DFT results

Crystal	Symmetry	System	Theory	Remark	Local moment on the Re atom (charge +2, in its PAW sphere) [μB]	Local moment on the Re atom (charge 0, in its PAW sphere) [μB]
MgZnO2	Pmc21	Re on Zn's site, an ordered alloy	DFT (r2SCAN)	the spin is unsure	0.85	2.41